Computed values

When the reaction Zr(CH3O)(MeCp)2(CH3)* → Zr(CH3O)(MeCp)2(CH2)* + H* on Al-terminated D023-ZrAl3(110) is calculated with RPBE//rev-vdW-DF2 (remark: this method puts whole depositions too far uphill), the ΔrE for separately adsorbed species is -0.36 eV. We ran RPBE//r2SCAN+rVV10 on the reaction O(g) → O(surface) on Rh(111) surface carrying 8.0 adsorbed oxygen atoms per nm², with no termination before adsorption (surface unit cell of 0.75 nm²) (remark: r2SCAN+rVV10 missed its lab check; r2SCAN+rVV10's magnetism here may be an artefact) and found that its average reaction energy from zero to this coverage is -4.28 eV. When a Mo atom (in Cl2MoO2; bonded to 2 O and 2 Cl, and to Br of the surface) of reacted MoO2Cl2 (turned into BrCl2MoO2 (with Br from the slab, on Si)) on silicon (100) surface in the 2×1 reconstruction with one bromine atom bonded to each dimer atom (adsorbed at an areal density of 0.85/nm²) is calculated with r2SCAN on r2SCAN+rVV10 geometries (remark: other products may be lower; less sure, as electrons probably drifted into a level that the hole pulls down), the final-state Bader charge of Mo, including the core-hole charge is 1.95 e and the increase in the adsorbate's Bader electron population with the core hole (an overestimate of the charge transfer) is 0.97. We ran r2SCAN meta-GGA on As on N's site next to interstitial Li in wurtzite GaN (space group P63mc) (in its lowest form at each charge) (remark: the pair may not be bound; not checked against measurements) and found that its lowest diagonal component of the elastic dipole tensor in its principal axes, for charge state +2 and a Fermi level at the valence band edge (positive if it swells the crystal) is 25.7 eV, its intermediate principal value of the elastic dipole tensor (positive = expansive) for charge state +2, Fermi level at the VBM is 27.1 eV and its maximum eigenvalue of the elastic dipole tensor Pij for q = +2 and EF = E_VBM (positive = expansive) is 30.9 eV. We ran harmonic transition-state theory on optB88-vdW//rev-vdW-DF2 on NH3* + Cl* -> NH2* + HCl* on Si/Ti-terminated Ti5Si3 (0001) (remark: the same calculation in rev-vdW-DF2 missed its lab check on barriers; the program warned about an electronic state) and found that its lg(kf/s⁻¹) at 200 °C, site-normalised, unit coverages is -9.9, its lg(kf/s⁻¹) at 300 °C, site-normalised, unit coverages is -5.8, its lg(kf/s⁻¹) at 400 °C, site-normalised, unit coverages is -2.9 and its log10 of the reverse rate constant in s⁻¹ at 300 °C, per site at unit coverages is 9.7. When gaseous SbH(tBu)2 (name: bis(tert-butyl)hydridoantimony) is calculated with binary-encounter-Bethe (BEB) theory on G0W0 levels//ωB97X-D3(BJ) (remark: not checked against measurements), the E(σ_max) for electron-impact ionization is 68 eV. When a Be substitutional on Ga paired with a S substitutional on O in β-Ga2O3 (charge -1, on the Ga site with 4 O at 1.84 to 1.87 Å and the O site with 3 Ga at 1.84 to 1.94 Å, atom: Be with 3 O at 1.62 to 1.68 Å and 1 S at 2.13 Å, part of the defect) is calculated with r2SCAN ΔSCF (remark: such values missed their lab check, which had only other elements), the Be 1s BE shift referenced to the beryllium-on-gallium defect with charge -1 is -0.23 eV. When an Ag substitutional on Zn paired with a N substitutional on O in wurtzite ZnO (space group P6_3mc, #186) (global-minimum configuration found for each charge state) is calculated with r2SCAN meta-GGA (remark: not checked against measurements), the lowest principal value of the force dipole tensor at defect charge q = 0 (positive when it dilates the crystal) is 5.1 eV, the intermediate eigenvalue of the elastic dipole tensor in charge state 0 (positive for lattice expansion) is 5.6 eV and the elastic dipole tensor, max. principal value (q = 0, > 0 for expansion) is 8.0 eV. When an In atom (bonded to 5 O; 3.35 Å from the defect) at interstitial H (charge -1; as a hydroxyl; nearest metals Zn at 2.5 Å, In at 2.6 Å, In at 2.8 Å, In at 2.9 Å and In at 3.3 Å) in amorphous indium gallium zinc oxide with an atomic ratio of In:Ga:Zn = 10:1:1 is calculated with LAK on r2SCAN geometries (remark: such values missed their lab check, which had only other elements; a learned potential made the glass; it may ionize in a larger cell; metals trap two of the electrons, and in HSE06 such forms are almost never as stable as charge +1), the indium-115 quadrupolar coupling C_Q is 264 MHz. We ran HSE06 on r2SCAN geometries on an O atom (neighbours Ga at 1.82 Å (which has 4 O), Zn at 2.01 Å (4 O), In at 2.28 Å (5 O), In at 2.46 Å (6 O); 3.28 Å from the defect) at an O vacancy (charge +2; the missing O was bonded to 3 In; nearest metals In at 2.3 Å, In at 2.4 Å, In at 2.5 Å, Zn at 3.2 Å and In at 3.4 Å) in amorphous In-Ga-Zn oxide (In:Ga:Zn = 2:1:2) (remark: such values missed their lab check; a learned potential made the glass; includes a lasting rearrangement of the glass) and found that its NQCC C_Q for ¹⁷O is 3.15 MHz and its quadrupolar asymmetry parameter ηQ is 0.65. When antipolar Pbca-HfO2 with 3.12% O-site vacancies that are not charge-compensated (epitaxially constrained to the polar phase's 0% biaxially strained (111) plane, in its own most stable orientation, Hf32O62 cell) is calculated with HSE06 on r2SCAN+rVV10 geometries (remark: not checked against measurements), the energy relative to the polar o-phase (Pca2_1) film is -14.7 meV per formula unit. We ran RPBE//r2SCAN+rVV10 on the reaction O-H* + SiH2(NEt2)2 → O-SiH2(NEt2)* + HNEt2 (first ligand exchange) on hydroxylated monoclinic HfO2(001), with 7.6 bridging OH per nm² (1.06 nm² surface cell) (remark: not checked against measurements) and found that its reactant adsorption energy (negative if bound) is 0.79 eV, its net energy change from isolated reactants to isolated products is 0.45 eV, its E(separated products) − E(separated reactants) at the best site found is -0.25 eV, its relative energy of the adsorbed product state before desorption (separated reactants = 0) is 0.80 eV and its energy of desorption of the volatile reaction product is -0.36 eV.